Computed values

Task: estimate the r2SCAN on r2SCAN+rVV10 geometries result for a free-standing (010) film of 6 cation layers cut from polar orthorhombic (Pca21) Hf0.5Zr0.5O2 (polar axis c, Hf and Zr in alternate planes, 2×1 cell, bare, doped with 2 N for O and 1 O vacancy per 53 Å² cell, dopants in the middle layers) (remark: not checked against measurements; the doped film is only metastable; includes a rearrangement of a face).
Answer: solution energy (taking up NH3 and giving off H2O) 2.763 eV per N and magnitude of the change on doping in the vacuum-level step 0.01 eV

Task: estimate the PBEsol on r2SCAN+rVV10 geometries result for a free-standing (100) film of 6 cation layers cut from polar orthorhombic (Pca21) HfO2 (polar axis c, 1×2 cell, bare, doped with 1 N for O and 1 F for O per 51 Å² cell, dopants in the outermost cation layer) (remark: not checked against measurements).
Answer: solution energy (taking up HF and NH3 and giving off H2O) 0.979 eV per N and change on doping in the vacuum-level step (face near the dopants minus far face) -0.46 eV